Computed values

We ran r2SCAN+rVV10 on the etch step (*GeH)(*Si)2Si(OH) + H2O(g) + H2O(g) → (*Si)2Si(OH)2 + *GeH2 + H2O(g) (H2O breaking the Si-Ge dimer bond, with a second H2O as the proton's relay) on (OH + H)/Si0.5Ge0.5(100) (one Si–OH and one Ge–H per dimer, alternate sides of the row) (initial coordination shell of Si: O at 1.66 Å, two Si at 2.35 and 2.36 Å, Ge at 2.47 Å, rupture of the 2.47 Å bond, supercell area 1.22 nm²) (remark: not checked against measurements; one random arrangement of the alloy) and found that its E_coads (both molecules before reaction, negative when bound) is -1.35 eV, its relative energy of the separated products (separated reactants = 0) is -1.08 eV, its reaction energy from separated reactants to adsorbed products is -1.45 eV and its desorption energy of the gas-phase product is 0.36 eV. When the etch step (*O)3SiF + HF(g) + NH3(g) → (*O)2SiF2 + *OH + NH3(g) (HF breaking the Si-O back bond, with NH3 as the proton's relay) on α-cristobalite SiO2(101) with 4.9 single Si-OH groups per nm² (1.63 nm² surface cell) is calculated with ωB97M-V//r2SCAN+rVV10 (remark: not checked against measurements; a proton is already shared or passed in the adsorbed state), the E_coads of both molecules before reaction (negative if bound) is -1.44 eV. When the etch step (*N)2(*NH)SiH + HF(g) + HF(g) → (*N)(*NH)SiHF + *NH + HF(g) (HF breaking the Si-N back bond (to *N), with a second HF as the proton's relay) on β-Si3N4(0001) with 6.0 Si-H and 6.0 NH per nm² (1.50 nm² surface cell) is calculated with r2SCAN+rVV10 (remark: not checked against measurements), the E_coads (both molecules before reaction, negative when bound) is -1.05 eV, the relative energy of the separated products (separated reactants = 0) is -0.09 eV, the energy of the separated products relative to the separated reactants for the best site found is -0.52 eV and the reaction energy from separated reactants to adsorbed products is -0.49 eV. We ran r2SCAN+rVV10 on the etch step *In + *OH + HF(g) + H2O(g) → *In-F + H2O(g) + H2O(g) (HF turning OH into H2O, with H2O as the proton's relay) on hydroxylated bixbyite In2O3(111), with 3.4 bridging OH per nm² (1.78 nm² cell) (remark: not checked against measurements) and found that its E_coads (both molecules before reaction, negative when bound) is -1.79 eV, its relative energy of the separated products (separated reactants = 0) is -0.41 eV and its reaction energy from separated reactants to adsorbed products is -2.39 eV.